Computed values

compound	system	method	remark	isotropic hyperfine parameter a(¹¹¹Cd) [MHz]	anisotropic ¹¹¹Cd hyperfine coupling constant b (A∥ = a + 2b) [MHz]
GaN	cadmium atom occupying a gallium lattice site paired with an iron atom occupying a gallium lattice site, charge 0, spin 2, about C1 symmetry, nucleus: Cd with 4 N at 2.16 to 2.24 Å, part of the defect, 3.2 Å from the atom with the most spin	PBEsol on HSE06 geometries	the isotropic part lacks core polarization	-16.3	-1.37